With r²SCAN with HSE06 band edges, we obtain for a vacancy on the phosphorus sublattice (VP) in Zn2SnSiP4 (I-4, No. 82) a (+/0) level relative to the valence band maximum of 0.86 eV, a (+/0) level's depth below the conduction band minimum of 1.09 eV, a (0/−) level relative to the valence band maximum of 1.35 eV and a (0/−) level's depth below the conduction band minimum of 0.59 eV. With HSE, we obtain for a vacancy on the fluorine sublattice (VF) in K3(CO3)F (R-3c, No. 167) a (+/0) level relative to the valence band maximum of 3.83 eV, a (+/0) level's depth below the conduction band minimum of 2.04 eV, a (0/−) level relative to the valence band maximum of 5.81 eV and a (0/−) level's depth below the conduction band minimum of 0.06 eV. Calculations on a vacancy on the indium sublattice (VIn) in Ag2ZnIn2S5 (Cm, No. 8) (crystallographic site 2a located at 0.81, 0, 0.8) with HSE (remark: further charges may be stable) yield a (+/−) level relative to the valence band maximum of 0.43 eV, a (+/−) level's depth below the conduction band minimum of 0.81 eV, a (−/3−) level relative to the valence band maximum of 0.85 eV and a (−/3−) level's depth below the conduction band minimum of 0.39 eV. Calculations on I on Te's site in Nb3Sb2Te5 (I-43m) (site 12d at 0.25 0.5 0) with DD-RSH-CAM yield a (+/0) level relative to the valence band maximum of 1.10 eV and a (+/0) level's depth below the conduction band minimum of 0.00 eV. With HSE, we obtain for a vacancy on the strontium sublattice (VSr) in SrTiN2 (P4/nmm, No. 129) (remark: further charges may be stable) a (+/2−) level relative to the valence band maximum of 0.27 eV and a (+/2−) level's depth below the conduction band minimum of 1.69 eV. With HSE, we obtain for a vacancy on the strontium sublattice (VSr) in Sr2ZnS3 (Pnma, No. 62) (Wyckoff position 4c at (0.24, 0.25, 0.96)) a (2+/0) level relative to the valence band maximum of 0.70 eV, a (2+/0) level's depth below the conduction band minimum of 2.68 eV, a (0/2−) level relative to the valence band maximum of 1.09 eV and a (0/2−) level's depth below the conduction band minimum of 2.29 eV. Calculations on tin replacing indium (SnIn) in LaInGeS4 (P21, No. 4) with HSE yield a (+/−) level relative to the valence band maximum of 1.44 eV and a (+/−) level's depth below the conduction band minimum of 0.73 eV. With r²SCAN with HSE06 band edges, we obtain for nickel replacing magnesium (NiMg) in Ag2MgGeS4 (I-4, No. 82) (remark: further charges may be stable) a (+/0) level relative to the valence band maximum of 0.54 eV, a (+/0) level's depth below the conduction band minimum of 1.88 eV, a (0/−) level relative to the valence band maximum of 1.91 eV and a (0/−) level's depth below the conduction band minimum of 0.52 eV. Calculations on F on S's site in Bi4Cu4S9 (Pnma) (site 4c at 0.03 0.25 0.88) with r²SCAN with HSE06 band edges yield a (+/−) level relative to the valence band maximum of 1.10 eV and a (+/−) level's depth below the conduction band minimum of 0.45 eV. Calculations on tin replacing bismuth (SnBi) in BiGaIr2S6 (P21/m, No. 11) with r²SCAN with HSE06 band edges yield a (0/−) level relative to the valence band maximum of 0.14 eV and a (0/−) level's depth below the conduction band minimum of 1.51 eV. With HSE, we obtain for Ta vacancy in Ca4Ta2O9 (P21/c) (site 4e at 0.17 0.51 0.34) a (3−/5−) level relative to the valence band maximum of 3.19 eV and a (3−/5−) level's depth below the conduction band minimum of 2.38 eV. With r²SCAN with HSE06 band edges, we obtain for nickel replacing tin (NiSn) in RbSn2(PO4)3 (R-3, No. 148) (Wyckoff position 6c at (0, 0, 0.15)) (remark: further charges may be stable) a (0/−) level relative to the valence band maximum of 1.89 eV, a (0/−) level's depth below the conduction band minimum of 3.82 eV, a (−/2−) level relative to the valence band maximum of 2.97 eV and a (−/2−) level's depth below the conduction band minimum of 2.73 eV. Calculations on aluminum replacing magnesium (AlMg) in MgCN2 (R-3m, No. 166) with HSE yield a (+/−) level relative to the valence band maximum of 3.59 eV, a (+/−) level's depth below the conduction band minimum of 1.49 eV, a (−/2−) level relative to the valence band maximum of 4.82 eV and a (−/2−) level's depth below the conduction band minimum of 0.26 eV. Calculations on the silicon–tantalum complex (SiZr–TaZr) in monoclinic ZrO2 with PBE0 (remark: some electrons of Si_Zr–Ta_Zr(-2) may be the host's own) yield a (−/2−) level relative to the valence band maximum of 5.35 eV. Calculations on interstitial H in TlBiTe2 (R-3m) with r²SCAN+rVV10 with HSE06 band edges yield a (+/−) level relative to the valence band maximum of 0.50 eV and a (+/−) level's depth below the conduction band minimum of 0.17 eV. With DD-RSH-CAM, we obtain for Te vacancy in BaGeTeO6 (P312) a (2−/4−) level relative to the valence band maximum of 6.12 eV, a (2−/4−) level's depth below the conduction band minimum of 0.94 eV, a (4−/6−) level relative to the valence band maximum of 6.81 eV and a (4−/6−) level's depth below the conduction band minimum of 0.24 eV.